At the ωB97M-V//PBE0-D3(BJ) level, the gas-phase reaction AlBr3(SMe2) → AlBr3 + Me2S (remark: this method missed its lab check) shows a bond dissociation enthalpy at 298 K of 120.3 kJ/mol, a free energy change ΔG for the reaction at 298 K, 1 bar of 73 kJ/mol, a free energy change ΔG for the reaction at 500 K, 1 bar of 38 kJ/mol and a free energy change ΔG for the reaction at 700 K, 1 bar of 5 kJ/mol.

At the harmonic transition-state theory on RPBE//rev-vdW-DF2 level, the dissociation of adsorbed BH2F into adsorbed BHF and H on Mo(110) shows a log10 of the reverse rate coefficient in s⁻¹ per surface site at 300 °C, for unit coverages of the reacting species of 8.4 and a log10 of the reactive sticking coefficient at 300 °C of 0.0.

At the rev-vdW-DF2 level, Al(CH3)2ClF on Al/Ir-terminated IrAl(110) (remark: some starts fell apart, so it may be short-lived) shows an Al–F bond length in the adsorbate of 1.68 Å.

According to CCSD(T)//ωB97X-D3(BJ), the gas-phase reaction HfI4 + SiH3OH → Hf(OSiH3)I3 + HI (second reactant: a molecular model of a lone silanol, in its smallest model; surface modeled: silica) (remark: not checked against measurements; its basis overbinds saddles with such heavy atoms, so the barrier is probably too low) has an enthalpy of activation at 298 K (singlet pathway, from separated reactants) of -4.1 kJ/mol.

According to r2SCAN+rVV10, a shorted capacitor of tetragonal (P4mm) BaTiO3 (001) between SrO-ended SrRuO3(001) electrodes (13 cation planes thick, ending in TiO2, cubic perovskite SrRuO3 strained to fit the film, abrupt single-domain model) (remark: not checked against measurements) has a mid-film out-of-plane polarization as a fraction of the bulk value of 48 %.

According to r2SCAN+rVV10//rev-vdW-DF2, the reaction Ni(CH2CHCH2)Cp(g) + 2 SiH3CH3(g) → NiSi2(s) + 5 C2H2(g) + 6 H2(g) (remark: this method missed its lab check, putting depositions too far uphill) has a ΔE_el for the reaction of 11.69 eV, a reaction Gibbs energy at 200 °C with all gaseous species at partial pressures of 1 bar of 5.56 eV, a reaction Gibbs energy at 300 °C with all gaseous species at partial pressures of 1 bar of 4.50 eV and a reaction Gibbs energy at 400 °C with all gaseous species at partial pressures of 1 bar of 3.41 eV.

At the r2SCAN+rVV10 level, a C atom (in CO; bonded to O, and to Si of the surface) of reacted W(CO)6 (split into C5O5W (on Si) and CO (on Si)) on Si(100)-p(2×2) (clean, buckled dimers) (coverage 0.85 per nm²) (remark: other products may be lower) shows a bond distance R(C–O) of 1.14 Å, a C–Si(surf) bond length of 1.85 Å and a vertical offset Δz from the highest non-H atom of the pre-adsorption surface of 1.0 Å.

At the HSE06 ΔSCF level, a Si atom (bonded to 4 C at 1.86 to 1.95 Å; 2.2 Å into the 4H-SiC from the interface) in a stack of (11-20) 4H-SiC with a nitrided SiO2 dielectric (remark: atoms' shifts narrowly missed their lab check; one small model of the interface; the frozen core made Si's shifts 12% too large in test molecules) shows a Si 2p binding energy shift relative to the average inside the 4H-SiC of 0.11 eV.

At the transition-state theory on r2SCAN+rVV10 level, one Xe atom in FSG (SiOF) with 7 at.% F (modeled as Si36F8O68) (remark: not checked against measurements; the glass is a bond-switching model; uncertain by an order of magnitude or more; a real film may be far more permeable) shows a log10 of the permeation coefficient in mol/(m·s·Pa) (low-pressure limit, 25 °C, median of 5 cells) of -38.7, a log10 of the permeation coefficient in mol/(m·s·Pa) (low-pressure limit, 200 °C, median of 5 cells) of -29.7, a log10 of the permeation coefficient in mol/(m·s·Pa) (low-pressure limit, 400 °C, median of 5 cells) of -25.2 and a log10 of the permeation coefficient in mol/(m·s·Pa) (low-pressure limit, 900 °C, median of 5 cells) of -20.5.

At the r2SCAN+rVV10//rev-vdW-DF2 level, the reaction CH3NCCH2* + O* → CH3NCCH* + OH* on Ru(10-11) (remark: not checked against measurements) shows a reaction energy for separately adsorbed reactants and products of 0.21 eV.

According to PBE0-D3(BJ)/SMD//B3LYP-D4, the reaction H3PO4 + Ti(OH)3(NH2) → NH3 + Ti(OH)3(OP(O)(OH)2) in water (undissociated molecules at 1 mol/L in pure water, no explicit solvent) (remark: checked against only a few measurements) has a reaction free energy at 25 °C of -28.3 kJ/mol.

According to HSE06//r2SCAN+rVV10, the removal of one surface atom as SiF4(g) on (100)-(2×1) Si0.5Ge0.5 with a single H on each dimer atom, after trading 6.5 H per nm² for F (1.23 nm² cell) (remark: not checked against measurements; a rebuilt layer, which a real surface needn't reach; an upper bound; one random arrangement of the alloy) has an energy of removal at the most favourable site found, using surface ligands where any are needed of 1.44 eV.

According to PBE0-D3(BJ)//ωB97X-D3(BJ), the vapor-phase elimination of atomic F from MoF3 to give MoF2 (remark: not checked against measurements) has a bond cleavage energy at 0 K of 5.33 eV.

At the scalar-relativistic Hartree-Fock level, an isolated pair of neutral Sc and Nb atoms (lowest electronic state found, relative to the separate atoms) (remark: not checked against measurements) shows an interaction energy ΔE_int at 1.2 Å of 53.15 eV, an interaction energy ΔE_int at 1.3 Å of 34.96 eV, an interaction energy ΔE_int at 1.4 Å of 23.00 eV, an interaction energy ΔE_int at 1.5 Å of 15.19 eV, an interaction energy ΔE_int at 1.6 Å of 10.21 eV and an interaction energy ΔE_int at 1.8 Å of 5.160 eV.

At the PBEsol + Boltzmann transport with a constant mean free path level, delta-TaNi3 (r2SCAN structure, axes a < c < b) (remark: the same calculation in r2SCAN missed its lab check; so anisotropic that a polycrystal's value can lie far from the mean) shows an ordinary R_H at 295 K (H ∥ a, low-field limit, negative if electron-like) of 2.59 ×10⁻¹⁰ m³/C, an ordinary Hall effect (OHE) coefficient in a weak b-axis magnetic field at 295 K (negative for electrons) of 1.18 ×10⁻¹⁰ m³/C, a low-field ordinary Hall coeff. (295 K, B ∥ c, n-type negative) of -0.134 ×10⁻¹⁰ m³/C and a low-field ordinary Hall constant at 295 K, averaged over field directions (positive if hole-like) of 1.21 ×10⁻¹⁰ m³/C.

According to ωB97M-V//ωB97X-D3(BJ), the SiH3⁺ + TeH + 2e⁻ fragmentation channel of gas-phase TeH(SiH3) under electron impact (remark: not checked against measurements) has a 0 K thermochemical limit for the reaction of 10.60 eV.

According to ωB97M-V with measured sublimation enthalpies, the reaction Rh(C2H4)2Cp(g) + 15/2 H2(g) → Rh(s) + 2 C2H4(g) + 5 CH4(g) (remark: this method missed its lab check) has a reaction enthalpy at 298 K of -5.77 eV.

At the HSE06 level, an O vacancy near the interface of SiO2 on the polar faces of GaN (4.4 Å into the amorphous SiO2 from interface 1, the Ga face, (0001), of GaN against SiO2, at a site bonded to 2 Si) (remark: one site in one model; a metastable level; a nearby site is lower; a lower state of another sort isn't counted; this method missed its lab check; includes rebonding) shows a 1D configuration coordinate offset ΔQ, charge states +1/0 of 17.4 amu^½ Å.

According to HSE06 (partly with r2SCAN force constants) + T-matrix and Boltzmann transport, interstitial O in wurtzite GaN (P63mc) (charge -2, no free-carrier scattering, 1e20 defects/cm³, averaged over directions) (remark: the same calculation in r2SCAN missed its lab check on dopants that give free carriers; the defect's scattering is probably a little low) has a lattice thermal conductivity at 300 K with a boundary scattering length of 20 nm of 15.5 W/m·K, a lattice thermal conductivity at 300 K with a boundary scattering length of 100 nm of 31.2 W/m·K and a lattice thermal conductivity at 300 K with a boundary scattering length of 1000 nm of 55.2 W/m·K.

At the rev-vdW-DF2//r2SCAN+rVV10 level, the reaction Mg(TMEDA)* + 2 Cl* → Mg vacancy + MgCl2(TMEDA)(g) (TMEDA = tetramethylethylenediamine) at a top Mg atom (originally bonded to 5 Cl) on MgCl2(10-14) (1.56 nm² cell) (remark: not checked against measurements) shows a desorption energy (E_des) of the etch product of 2.35 eV.

According to r2SCAN-D4//ωB97X-D3(BJ), the gas-phase dissociative ionization e⁻ + SiF4(NMe3) → SiF3(NMe3) + F⁺ + 2 e⁻ (remark: not checked against measurements) has a 0 K thermochemical limit for the reaction of 24.12 eV.

At the B3LYP-D4/C-PCM level, the second transition state in the aqueous oxidation of the Si-Ge bond of Si(OSiH3)3-GeH3 (a cluster model of SiGe under its native oxide) by H2O2 (3 further explicit waters, etchant at 1 mol/L, multistep oxidation; at this point: Ge-O forms, Si-Ge breaks, O-O breaks and 2 H transfers) shows a Si–Ge(leaving group) distance of 2.466 Å and a magnitude of the imaginary frequency ν‡ of 568 1/cm.

At the r2SCAN level, Co dissolved in diniobium nitride (P-31m) (rich limits set by the pure elements or spontaneous vacancies, ignoring other compounds) (remark: not checked against measurements; this route is in doubt) shows an equilibrium interstitial diffusion activation energy Q in the Nb-rich limit, measured from its lowest-energy site of 2.46 eV and an equilibrium interstitial diffusion activation energy Q in the N-rich limit, measured from its lowest-energy site of 4.04 eV.

According to r2SCAN+rVV10+SOC, OH on Te's site in free-standing monolayer 2H-MoTe2 (remark: the same atoms are lower as another defect; such values missed their lab check) has a (+/0) defect level above the top of the valence band of 0.62 eV, a donor ionization energy (+/0) of 0.42 eV, a (+1/0) charge transition level relative to the vacuum level of -4.33 eV, an acceptor ionization energy (0/-) of 1.07 eV, a (0/-) defect level below the bottom of the conduction band of -0.03 eV and a (0/-1) charge transition level relative to the vacuum level of -3.88 eV.